Calculated properties

binary-encounter-Bethe (BEB) theory on Hartree-Fock orbitals with an ωB97M-V threshold predicts that gaseous PCl2Br (name: bromodichlorophosphine) (remark: not checked against measurements) has a Maxwellian EII rate coefficient at kT_e = 2 eV of 2.7e-16 m³/s, a Maxwellian EII rate coefficient at kT_e = 3 eV of 2.5e-15 m³/s, a Maxwellian EII rate coefficient at kT_e = 5 eV of 1.7e-14 m³/s and a Maxwellian EII rate coefficient at kT_e = 10 eV of 9.2e-14 m³/s.
HSE06 on r²SCAN+rVV10 geometries gives the 180° polarization domain wall on the (010) plane of orthorhombic HfO2 (space group No. 29, Pca2_1) (with the tetragonal pattern reversed and the polar layers in register, which is locally Pbca, strained across the polar axis by 0% along a and +1.5% along b) (remark: not checked against measurements) a γ_DW of -5 mJ/m² and a barrier to translate the whole wall by one step with each O remaining in its original cation tetrahedron of 550.4 mJ/m².
scalar-relativistic r²SCAN predicts that a pair of neutral Ni and I atoms in vacuum (head-on approach along the lowest potential curve found, at the stated c.m. energy) (remark: not checked against measurements) has a classical turning point at 1000 eV of 0.629 Å and a classical turning point at 3000 eV of 0.453 Å.
binary-encounter-Bethe (BEB) theory on Hartree-Fock orbitals with an ωB97M-V threshold predicts that gaseous C3F3 (name: trifluoropropargyl radical) has a maximum total EI cross section of 7.32 Å².
r²SCAN molecular dynamics gives the recoil ejection of Cu from the surface of initially bare Cu(111), then modified (added H: 13.7 per nm²) (kick along the outward normal to the Cu atom, which has 9 Cu-Cu and 3 Cu-H bonds to the surface and lies 0.79 Å below the highest atom, 0.66 nm² cell at 0 K, one trajectory after a recoil of 5.653 eV) an attractive force drawing Cu back to the surface after 13.95 fs of 0.98 eV/Å, an attractive force drawing Cu back to the surface after 24.95 fs of 1.26 eV/Å, an attractive force drawing Cu back to the surface after 40.35 fs of 1.81 eV/Å, an attractive force drawing Cu back to the surface after 55.75 fs of 2.33 eV/Å, an attractive force drawing Cu back to the surface after 73.35 fs of 2.10 eV/Å and an attractive force drawing Cu back to the surface after 97.55 fs of 1.47 eV/Å.
PBE0-D3(BJ) gives the gas-phase reaction TiBr4 → TiBr3 + Br (remark: not checked against measurements) a reaction enthalpy Δ_rH at T = 298 K of 302.8 kJ/mol and a ΔS_rxn (298 K, 1 bar) of 150 J/(mol K).
rev-vdW-DF2 gives an adlayer of C2H5 on Ni(111) (0.85 nm² cell) (remark: not checked against measurements; a forced packing, past saturation) an integral formation energy per adsorbate at 9.4 nm⁻², CH4(g)/H2(g) references of 1.96 eV and an integral formation energy per adsorbate at 10.6 nm⁻², CH4(g)/H2(g) references of 2.28 eV.
DFT-r2SCAN gives an O atom (bonded to 2 In and 1 Zn; 2.92 Å from the defect) at an O vacancy (charge +2; the missing O was bonded to 1 In, 1 Ga and 2 Zn; nearest metals Zn at 2.6 Å, Zn at 2.9 Å, Ga at 3.1 Å, In at 3.1 Å and In at 3.4 Å) in a-InGaZnO (In:Ga:Zn = 3:1:2) (remark: such values missed their lab check; a learned potential made the glass; includes a lasting rearrangement of the glass) a C_Q (e²qQ/h) of ¹⁷O of 6.40 MHz and a quadrupolar asymmetry parameter η_Q of 0.48.
harmonic transition-state theory on RPBE//rev-vdW-DF2 predicts that the reaction SiH3Cl* → SiH3* + Cl* on Co/Si-terminated CoSi2(110) (remark: it probably has a faster way to split; the reactant is unbound in this method, so this means little) has a log10 k_f(200 °C) in s⁻¹ of 6.0, a log10 k_f(300 °C) in s⁻¹ of 7.2 and a log10 k_f(400 °C) in s⁻¹ of 8.0.
RPBE//r²SCAN+rVV10 predicts that the removal of one surface atom as AlCl3(g) on initially pristine α-Al2O3(0001) with HCl adsorbed at 5.1 nm⁻² (1.37 nm² slab cell) (remark: not checked against measurements; an upper bound) has a removal energy of the most easily removed site found, with surface species providing any ligands of 4.47 eV.
PBEsol ΔSCF on r²SCAN+rVV10 geometries gives a Cl atom (in ClHSi; bonded to Si) of the adsorbed product of the step O-H* + O-SiHCl2* → (O)2SiHCl* + HCl (earlier: SiHCl3 binds at O-H and loses Cl as HCl) on amorphous SiO2 surface with OH at an areal density of 4.1 nm⁻² (at a coverage of 0.69/nm²) (remark: not checked against measurements; one small patch, and a learned potential made the glass; the surface is metastable, as it has a lower form; the product may have lower forms) a Cl 2p3/2 BE shift (reference: Cl attached to Si in SiHCl3 vapor) of -0.67 eV.
ωB97M-V/SMD//B3LYP-D4 gives the aqueous reaction HF + TiF3(NH2) → NH3 + TiF4 (undissociated molecules at 1 mol/L in pure water, no explicit solvent) (remark: checked against only a few measurements; the continuum hydrates HF too weakly) a ΔG_rxn at 25 °C of -78.9 kJ/mol and a change in electronic energy on reaction of -84.2 kJ/mol.
ωB97M-V/C-PCM//B3LYP-D4 predicts that the Zr(OH)3-NH2 + H3PO4 reaction in water (Zr–N cleavage, cluster model of an oxidized Zr nitride surface) (+3 explicit H₂O, c(etchant) = 1 mol/L, metal first coordinates the entering group, alternative to the most favorable path found) (remark: this method missed its lab check; rough, as a constrained structure stands in for a saddle; the metal has fewer neighbors than in many solids, so may react far more easily than its film; the metal may hold too few waters; ωB97M-V's barriers on metals are below measured ones) has a Gibbs free energy of activation ΔG‡ at 25 °C for the greatest climb from the reactants or any previously reached minimum of 63.8 kJ/mol.
LAK on r²SCAN geometries gives a Zn atom (neighbours O at 1.87, 1.91 and 1.93 Å; nearest metal In at 3.05 Å; 1.96 Å from the defect) at an O vacancy holding one H (charge 0; as H on metal; the missing O was bonded to 1 In and 2 Ga; nearest metals In at 1.9 Å, Zn at 2.0 Å, In at 2.4 Å, In at 2.5 Å and Ga at 3.4 Å) in a-InGaZnO (In:Ga:Zn = 4:1:1) (remark: a learned potential made the glass; the structure isn't a minimum in HSE06; this form is never the stable one in HSE06) a site-projected s spin magnetisation (PAW sphere) of 0.000 electrons, a p component of the local spin magnetization in the PAW sphere of 0.015 electrons and a local d spin magnetization in the PAW sphere of 0.020 electrons.
ωB97M-V//ωB97X-D3(BJ) gives gaseous ZrCl2(OiPr)⁻ (anion of: dichloro(isopropoxo)zirconium) a spin multiplicity of the ground state of 1.
BEEF-vdW on rescaled rev-vdW-DF2 geometries gives substitutional O at a site 4.0 Å below the Rh(110) surface (oxygen relaxes away from the ideal site) (remark: the same calculation in rev-vdW-DF2 missed its lab check on pure metals) a formation energy of substitutional O on the Rh site relative to H2O(g) − H2(g) and Rh(s) of 3.50 eV and an energy of the impurity at this site relative to the same kind of site 5.2 Å deep (negative means more stable here) of 0.03 eV.
RPBE//rev-vdW-DF2 gives Ir(MeCp)(chd) adsorbed on Ir(211) (chd: 1,3-cyclohexadiene) (remark: the same calculation in rev-vdW-DF2 missed its lab check on binding energies; some starts fell apart, so it may be short-lived) a harmonic free energy of adsorption at 10 Pa and 200 °C of -0.49 eV, a harmonic free energy of adsorption at 10 Pa and 300 °C of -0.17 eV and a harmonic free energy of adsorption at 10 Pa and 400 °C of 0.15 eV.
transition-state theory on r²SCAN+rVV10 gives one H2O molecule in OSG (SiCOH) with a Si-CH2-Si to Si-O-Si ratio of 1:3 (Si32C16O48H32 cell) (remark: not checked against measurements; the glass is a bond-switching model; uncertain by an order of magnitude or more; a real film may be far more permeable) a log10 of the permeation coefficient in mol/(m·s·Pa) (low-pressure limit, 200 °C, median of 5 cells) of -15.6 and a log10 of the permeation coefficient in mol/(m·s·Pa) (low-pressure limit, 400 °C, median of 5 cells) of -15.3.
harmonic transition-state theory on RPBE//rev-vdW-DF2 gives the dissociation of adsorbed COOH into adsorbed CO2 and H on Co(0001) a log10 k_f(200 °C) in s⁻¹ of 4.9, a log10 k_f(300 °C) in s⁻¹ of 6.4, a log10 k_f(400 °C) in s⁻¹ of 7.5 and a 300 °C reverse rate constant per site at unit coverages, log10(k/s⁻¹) of -2.5.
HSE06 on r²SCAN geometries predicts that a Ga atom (neighbours O at 1.80, 1.81 and 1.90 Å; nearest metal Ga at 3.03 Å; 1.95 Å from the defect) with the most spin in its sphere at an O vacancy (charge +1; the missing O was bonded to 2 In and 1 Ga; nearest metals Ga at 2.0 Å, In at 2.3 Å, In at 2.4 Å, Ga at 2.9 Å and In at 3.5 Å) in a-In-Ga-O (cation ratio In:Ga = 3:1) (remark: a learned potential made the glass; it may ionize in a larger cell; this form is never the stable one in HSE06) has a site-projected s spin magnetisation (PAW sphere) of 0.061 electrons, a p component of the local spin magnetization in the PAW sphere of 0.060 electrons and a local d spin magnetization in the PAW sphere of 0.007 electrons.
TASK gives missing O atom with H added, near the boundary of amorphous Al2O3 on amorphous InGaZnO4 (2.0 angstroms inside the Al2O3 (amorphous) from interface 2) (remark: one site in one model; one charge is only metastable; the passivant doesn't stay bonded at the defect; a nearby site is lower; a lower state of another sort isn't counted; includes a wider rearrangement of the stack; the same calculation in HSE06 missed its lab check) a (+3/+2) charge transition level above the VBM of amorphous InGaZnO4 of 3.63 eV.
ωB97X-D3(BJ) predicts that gaseous AlCl2⁺ (singlet, cation of: aluminium dichloride) has a zero-point energy of 0.095 eV.
RPBE ΔSCF on r²SCAN+rVV10 geometries gives a Ga atom (in C2H6Ga; bonded to 2 C, and to 2 Ni of the surface) of reacted GaMe3 (split into C2H6Ga (on Ni) and CH3 (on Al and Ni)) on bare, unpassivated (110) NiAl (at a coverage of 1.08/nm²) (remark: its lab check passed, but had no case like this; its calibration, in a metal, may not carry over; other products may be lower) a binding energy of the Ga 2p3/2 photoemission line (zero at the Fermi level, calibrated using one measured line) of 1116.15 eV.
ωB97M-V//ωB97X-D3(BJ) gives the gas-phase dissociative electron attachment e⁻ + Cu(hfac)(vtms) → Cu(hfac)⁻ + SiMe3(vinyl) (hfac: hexafluoroacetylacetonato, vtms: vinyltrimethylsilane) (remark: not checked against measurements) a reaction threshold energy from thermochemistry at 0 K of 0.26 eV.